RPBE//rev-vdW-DF2 run on scission of a ring bond in cyclo[C(CCH)CCCHCH]*, yielding CHCC(C)CHCHC*, on Ir(211) finished: activation barrier from the adsorbed reactant = 0.91 eV
r²SCAN+rVV10 run on H₂Se adsorbed on a bare TiN(100) slab, molecular adsorption, coverage 0.86 nm⁻² (remark: this method missed its lab check; the program warned about an electronic state) finished: adsorption energy (negative if bound) = -0.57 eV
HSE06 ΔSCF on r²SCAN+rVV10 geometries run on surface of dried amorphous SiO₂, with exposed Si atoms under strain and 1.4 free OH per square nanometre, N atom (bonded to H, N and C) of intact adsorbed benzotriazole, adsorbate coverage of 0.69 per nm² (remark: its lab check passed, but had no case like this; one small patch, and a learned potential made the glass; the surface is metastable, as it has a lower form; less sure, as electrons probably drifted into a level that the hole pulls down) finished: core-level N 1s binding energy (from the vacuum level of the adsorbate-free surface, calibrated to one measured line) = 408.86 eV
PBEsol on r²SCAN+rVV10 geometries run on t-ZrO₂ (001) slab in vacuum (P42/nmc, 2 cation layers), indexing cell 3.6 Å × 3.6 Å × 5.2 Å, H₂O uptake of 2 per 26 Å² per side (remark: not checked against measurements) finished: energy of the crystal that it was cut from relative to the bulk monoclinic (P21/c) phase = 78.7 meV per cation
CCSD(T)//ωB97X-D3(BJ) run on reaction CH₂F₂(g) + e⁻ → CH₂F⁻(g) + F(g) (remark: not checked against measurements) finished: thermochemical threshold energy at 0 K = 4.89 eV
harmonic transition-state theory on rev-vdW-DF2 run on surface reaction Al(CH₃)BrCl* → Al(CH₃)Cl* + Br* on the Al-terminated γ-TiAl(110) surface (remark: this method missed its lab check on barriers) finished: log10 of the forward rate constant in s⁻¹ (200 °C) = 11.2, log10 of the forward rate constant in s⁻¹ (300 °C) = 11.4, log10 of the forward rate constant in s⁻¹ (400 °C) = 11.6, log10 of the backward rate constant in s⁻¹ (300 °C, per site at unit coverages) = 12.0, log10 of the reaction probability per collision from the gas (300 °C) = 0.0
RPBE on rescaled rev-vdW-DF2 geometries run on Pd(111) with one Pd atom 2.3 Å below the surface replaced by F (remark: the same calculation in rev-vdW-DF2 missed its lab check on pure metals) finished: substitution energy (F taken from gaseous HF minus ½ H2, Pd returned to solid Pd) = 2.90 eV, segregation energy (from the like site 4.5 Å deep, negative if this site is favored) = 0.03 eV
scalar-relativistic Hartree-Fock run on pair of neutral I and Hf atoms in vacuum, lowest state found, E(AB) − E(A) − E(B) (remark: not checked against measurements) finished: interaction energy (0.9 Å apart) = 469.2 eV, interaction energy (1 Å apart) = 304.6 eV
r²SCAN+rVV10 run on (100)-oriented Si₀.₅Ge₀.₅ with a 2×1 surface whose dimer atoms each carry one H, etch step (*Ge)2(*GeH)SiH + H2O(g) → (*Ge)(*GeH)SiH(OH) + *GeH (H2O breaking the Si-Ge back bond), 1.22 nm² slab cell, reaction at the Si with starting bonds of 1.49 Å to H and 2.38, 2.39 and 2.45 Å to Ge, of which the 2.39 Å one is cleaved (remark: not checked against measurements; one random arrangement of the alloy) finished: adsorption energy before reaction (negative if bound) = -0.25 eV, reaction energy (from the separated reactants to the product) = -0.06 eV, reaction energy (from the separated reactants to the product, at the best site found) = -0.12 eV
optB88-vdW on rev-vdW-DF2 geometries run on adsorbate-free α-Al₂O₃(0001), ordered monolayer of the alcohol C8H18O (R-OH → RO* + H*, R = octyl, H* on a surface anion), 2-molecule cell, 3.41 molecules/nm² (remark: this kind of calculation missed its lab check; such changes were mostly too negative; protons moved, so the layer isn't quite the equation's product; a surface atom has sunk, which raises the work function, and another form may be as low) finished: change in work function on coating (the step in the vacuum level, with no band bending) = -0.41 eV
r²SCAN with HSE06 band edges run on YAG (Y₃Al₅O₁₂), tantalum substitutional on yttrium (Ta_{Y}), dopant-favourable growth limit, (Δμ_Ta, Δμ_Y) = (0, -3.3) eV with respect to the elements (remark: not checked against measurements) finished: formation energy with Fermi level at valence band top (charge +2) = -6.33 eV, formation energy with Fermi level at valence band top (charge +1) = -2.76 eV, formation energy with Fermi level at valence band top (charge 0) = 2.22 eV, formation energy with Fermi level at valence band top (charge -1) = 8.30 eV, formation energy with Fermi level in mid gap = -0.07 eV
LAK on r²SCAN geometries run on non-crystalline In–Ga–Zn oxide with [In]:[Ga]:[Zn] = 2:1:1, In atom (bonded to 5 O and 1 H; to 6 O without the defect; 2.02 Å from the defect) at an O vacancy holding two H (charge 0; as two H on metals; the missing O was bonded to 2 In and 2 Zn; nearest metals Zn at 2.0 Å, In at 2.1 Å, In at 2.2 Å, Zn at 2.5 Å and Zn at 3.4 Å) (remark: such values missed their lab check, which had only other elements; a learned potential made the glass) finished: quadrupole coupling C_Q of ¹¹⁵In = -105 MHz